formula, case, functional, remark, net Mo deposition per ALD cycle at 300 °C [atoms/nm²], net Mo deposition per ALD cycle at 400 °C [atoms/nm²]
thermal ALD of Mo on Mo(110) using MoF6 and H2, "doses: 10 Pa for 2 s then 100 Pa for 10 s, with 5 s purges", a mean-field microkinetic model on RPBE//rev-vdW-DF2 (worse than guessing on published processes), this model missed its lab check; self-limited growth, 2.1, 2.1